| Crystal | Space group | Case | Functional | Surface energy [J/m²] |
|---|---|---|---|---|
| Lu5CdSc5SiO18 | Pc | (110) surface | DFT-r2SCAN | 1.31 |
| orthorhombic LuCeLaPN5 | No. 69 | (111) face | DFT-r2SCAN | 1.57 |
| trigonal GaBiTeO6 | No. 149 | (10-10) face | DFT-r2SCAN | 0.93 |
| cubic La6Pd16In7 intermetallic | No. 225 | (100) face | DFT-r2SCAN | 1.18 |
| trigonal In2C3N6 | No. 150 | (11-22) face | r2SCAN+rVV10 | 0.67 |
| triclinic YLaB2O6 | No. 2 | (100) face | DFT-r2SCAN | 0.99 |
| rhombohedral actinium bismuth sulfide Ac3BiS3 | No. 161 | (01-12) face | r2SCAN+rVV10 | 0.82 |
| orthorhombic Fe5GeSi2 | No. 63 | (110) face | DFT-r2SCAN | 1.84 |